compound  space group  theory  remark  formation energy [eV/atom]
Ti2SnS2SeTe3  P1  PET-OMat-S (machine-learned potential)  doubtful: it includes the strain energy of another functional's geometry  -0.7
CdPb3SSeTe2  Fmmm  r2SCAN  -  -0.5